Simulation summary

Formula & Space group & Case & Method & Result \\
\hline
FeIn2Se4 & I-42m & Zn substituting for Fe, 1 in 5 & r2SCAN & D(E) averaged from about 0.4 eV below to about 0.4 eV above EF 0.097 states/eV per atom; spin polarisation of the electronic states near the Fermi level -98.76 %; total spin magnetic moment of the cell 16 μB; maximum local spin moment 3.432 μB \\
Sc3Ni7B2 & C2/m, No. 12 & Va_{Ni}^{0} defect (12-fold site), 36-atom simulation cell & LDA & D(E) averaged from about 0.4 eV below to about 0.4 eV above EF 0.621 states/eV per atom \\